K3Ag3Bi2 [R-3m]
functional: PBEsol
remark: doubtful
static permittivity: 16

Ti-Pt-Au compound Ti2PtAu [Cmmm]
functional: PBEsol
volume: 15 Å³/atom

MgHg4STe4 [I-4m2], +0.75% biaxial strain in the (001) plane
functional: N12
remark: without LO-TO splitting
top optical phonon: 262 cm-1

BaMgS2 [Cmcm]
functional: GW (G0W0 from PBEsol)
calculated smallest direct gap: 3.740 eV